Calculated properties

At the PBE level, Cs2LaYZn2Te6 in C2/m (-1% uniaxial strain along [001]) shows a theoretical smallest direct gap of 1.523 eV.
According to HSEsol, Sn₃Ge₃N₈ in Imm2, orthorhombic has a theoretical smallest direct gap of 1.647 eV.